First-principles data

We ran LAK on r²SCAN geometries on an H atom (neighbours Ga at 1.60 Å (which has 3 O), In at 2.33 Å (4 O); nearest O at 2.74 and 2.78 Å) at an O vacancy holding one H (charge 0; as H on metal; the missing O was bonded to 2 In and 1 Ga; nearest metals Ga at 1.8 Å, In at 2.3 Å, Zn at 2.9 Å, In at 3.0 Å and Ga at 3.1 Å) in reduced-density amorphous InGaZnO4 (ρ = 4.75 g cm⁻³) (remark: not checked against measurements; a learned potential made the glass; this form is never the stable one in HSE06) and found that its ¹H isotropic hyperfine parameter a is 8.2 MHz, its smallest-magnitude principal value of the ¹H hyperfine tensor is 6.3 MHz, its ¹H hyperfine interaction along the principal axis of second-strongest coupling is 6.6 MHz and its ¹H hyperfine interaction along the principal axis of strongest coupling is 11.7 MHz.
When an O atom (bonded to 3 Ga; 3.04 Å from the defect) at an O vacancy (charge 0; the missing O was bonded to 1 In and 3 Ga; nearest metals Ga at 1.6 Å, Ga at 1.7 Å, Ga at 2.3 Å, In at 2.7 Å and Ga at 3.2 Å) in amorphous In-Ga mixed oxide with a molar In-to-Ga ratio of 1:2 is calculated with LAK on r²SCAN geometries (remark: such values missed their lab check; a learned potential made the glass), the ¹⁷O quadrupole coupling constant (C_Q) is 5.21 MHz.
When an In atom (bonded to 5 O at 2.07 to 2.49 Å) in amorphous In-Zn mixed oxide with a molar In-to-Zn ratio of 5:1 (defect-free quenched configuration #6) is calculated with r²SCAN (remark: such values missed their lab check, which had only other elements; a learned potential made the glass), the C_Q(¹¹⁵In) is 204 MHz and the quadrupolar asymmetry parameter ηQ is 0.53.
When the etch step *PdBr + *Br → PdBr2(g) (the Pd is an adatom, and takes Br from the terrace) on Pd(111) with a terrace Br density of 1.0 per nm² (periodic surface cell, 1.05 nm² in area) is calculated with RPBE//r²SCAN+rVV10 (remark: not checked against measurements; a higher saddle may lie on the way; another form of the site takes a further ligand with no barrier; its electronic state is in doubt; the open-shell product is less sure; the saddle may be that of another motion), the maximum energy climb along the path through desorption, from any state to a later one is 2.40 eV.
We ran r²SCAN+rVV10 on rev-vdW-DF2 geometries on an ordered monolayer of the phosphonic acid C11H25O4P (R-PO(OH)2 → RPO3H* + ½ H2, R = 11-hydroxyundecyl) on pristine (110) face of RuAl (molecular coverage 3.19 nm⁻², 2 per periodic cell) (remark: this kind of calculation missed its lab check; r2SCAN+rVV10's magnetism here may be an artefact; such changes were mostly too negative) and found that its work function shift ΔΦ on coating is -0.69 eV.
When an N atom (in C9H17N2Zr; bonded to 2 C and Zr, and to Ga of the surface) of the adsorbed product of the step O-H* + ZrCp(NMe2)3 → O-Zr(C5H5)(NMe2)2* + HNMe2 on hydroxylated β-Ga2O3(010), with 5.8 terminal OH and 5.8 bridging OH per nm² (coverage 0.73 per nm²) is calculated with r²SCAN ΔSCF on r²SCAN+rVV10 geometries (remark: not checked against measurements; the product may have lower forms), the shift in N 1s binding energy from N bonded to 2 C and Zr in gas-phase ZrCp(NMe2)3 (mean over 3 atoms) is 0.07 eV, the initial-state part of the N 1s shift (relative to N bonded to 2 C and Zr in gaseous ZrCp(NMe2)3, a mean over 3 such atoms) is 1.04 eV and the final-state (screening) part of the N 1s shift (relative to N bonded to 2 C and Zr in gaseous ZrCp(NMe2)3, a mean over 3 such atoms) is -0.97 eV.
We ran HSE06-D3(BJ)//r²SCAN+rVV10 on the reaction NiCl2(CO)* + 2 H* (on O) → Ni vacancy holding 2 H + NiCl2(CO)(g) at a top Ni atom (originally bonded to 5 O) on unpassivated NiO(100) surface (periodic surface cell, 1.38 nm² in area) (remark: not checked against measurements; a state may be metastable; another spin state is close in energy) and found that its desorption energy (E_des) of the etch product is 2.48 eV.
We ran r²SCAN+rVV10 + SOC on a Ni_PtV_Se defect pair in a free-standing 1T-PtSe2 monolayer (remark: such values missed their lab check) and found that its (+/0) CTL above the VBM is -0.07 eV, its (+/0) CTL below the CBM is 1.46 eV, its Fermi-level position of the +1/0 charge-state transition, with the vacuum level as zero is -5.82 eV, its (0/-) CTL above the VBM is 0.95 eV, its (0/-) CTL below the CBM is 0.44 eV and its Fermi-level position of the 0/-1 charge-state transition, with the vacuum level as zero is -4.80 eV.
When W at the Σ17 (530)[001] symmetric tilt grain boundary in bcc Mo (substituting for Mo, 3.46 solute atoms per nm²) is calculated with PBEsol + Landauer transport (remark: the same calculation in r2SCAN missed its lab check on pure metals' clean boundaries; the solute hardly binds there; the solute's site lies off the boundary plane; may not be converged), the segregation-induced change in GB specific resistance is 0 fΩ m², the RA product is 0.811 fΩ m², the mean electron reflection probability is 50.1 % and the Landauer G/A is 0.6176 ×10¹⁵ S/m².
We ran LAK on r²SCAN geometries on an O atom (bonded to 3 Ga; 3.18 Å from the defect) at an O vacancy (charge +2; the missing O was bonded to 1 Ga and 2 Zn; nearest metals Zn at 1.8 Å, Ga at 2.4 Å, Zn at 2.5 Å, Zn at 2.7 Å and Ga at 2.8 Å) in amorphous phase of In-Ga-Zn-O with 1:3:6 cation stoichiometry (remark: such values missed their lab check; a learned potential made the glass; includes a lasting rearrangement of the glass) and found that its ¹⁷O quadrupole coupling constant (C_Q) is 5.04 MHz.
We ran PBEsol with a finer k-mesh on r²SCAN+rVV10 geometries on a ferroelectric o-phase (Pca21) Hf0.5Zr0.5O2 (001) layer between two grounded Mo (110) contacts (film of 8 cation layers, cation-ordered alloy, lattice-matched bcc Mo, sharp interfaces and one domain, cubic fluorite as the P = 0 reference, first metal plane of the top electrode made of Al, P down, away from the top interface) (remark: the same calculation in HSE06 missed its lab check; an electrode reconstructed) and found that its Schottky barrier for electrons ΦBn (P away from the contact) is 1.07 eV, its φBn at the interface where P points from the film into the electrode is 1.25 eV, its depth of the valence-band maximum below the electrode Fermi level (P away from the interface) is 2.97 eV and its hole injection barrier at the electrode to which the polarization points is 2.78 eV.
We ran HISS + transition-state theory with r²SCAN prefactors on F on O's site in amorphous In-Ga-Zn oxide (In:Ga:Zn = 4:1:1) (mean over sites) (remark: a learned potential made the glass; not checked against measurements; a lower hop is often missed; one hop doesn't show how mobile it is) and found that its log10 of the lowest-barrier hop rate per second, charge +1, F moving to another site, at 100 °C is -9.9, its log10 of the lowest-barrier hop rate per second, charge +1, F moving to another site, at 250 °C is -3.2 and its log10 of the lowest-barrier hop rate per second, charge +1, F moving to another site, at 400 °C is 0.4.